First-principles data

bismuth gallium oxide (BiGaO3) (Pnma) by r²SCAN+U+rVV10 → volume per atom 11.6 Å³ per atom
gold vanadium nitride (AuV47N24) (Cm), gold dissolved at low concentration by r²SCAN → dopant solution energy 3.86 eV, dopant solution energy at the solubility limit 3.86 eV, volume change per dopant atom 7.1 Å3, vacancy–solute binding energy E_b 2.38 eV
intermetallic Tb2Ni2Sn (P4/mbm) by r²SCAN+rVV10 → bulk modulus 97 GPa
intermetallic Zr5Pb3 (P63/mcm) by r²SCAN+rVV10 → ρ_calc 9.58 g cm⁻³, formation energy with respect to competing phases -14 meV per atom, crystal binding energy relative to isolated atoms 5.30 eV atom⁻¹, Fermi-level density of states 0.54 per eV per atom
scandium palladium silicide (ScPd7Si2) (I4/mmm) by r²SCAN → ρ_calc 9.10 g cm⁻³, formation energy with respect to competing phases 22 meV per atom, crystal binding energy relative to isolated atoms 4.98 eV atom⁻¹, Fermi-level density of states 0.27 per eV per atom
Na5YO4 (Pbca) by HSEsol → magnetization M 0.00 Bohr magnetons per atom
Sc6NiSb2 (P-62m) by r²SCAN → volume per atom 22.0 Å³ per atom
K2Ge2O5 (potassium digermanate) (Cc) by r²SCAN → high-frequency dielectric constant ε_∞ (r2SCAN) 2.66
CaWO4 (I41/a) by the Bethe-Salpeter equation (on r²SCAN's bands) → BSE binding energy of the lowest singlet exciton 1.658 eV, energy of the first non-dark singlet exciton relative to the lowest singlet 191 meV, energy of the lowest singlet exciton relative to the lowest triplet 255.2 meV
gadolinium cobalt aluminum carbide (Gd2Co2AlC) (Immm) by r²SCAN → ρ_calc 7.48 g cm⁻³, formation energy with respect to competing phases 13 meV per atom, crystal binding energy relative to isolated atoms 5.12 eV atom⁻¹, Fermi-level density of states 0.52 per eV per atom
In4Te3 (tetraindium tritelluride) (Pnnm) by r²SCAN+rVV10 → bulk modulus 31 GPa
Li3Ag3Sn (R3m) by r²SCAN+rVV10 → magnetization M 0.00 Bohr magnetons per atom